DFT results

With ωB97X-D3(BJ), we obtain for gaseous TeO2(OH)2⁺ (doublet, cation of: dihydroxodioxotellurium) a maximum Hirshfeld spin population on a single terminal O atom bonded to the central Te of 0.94 and a Hirshfeld spin population per hydroxo ligand of 0.00.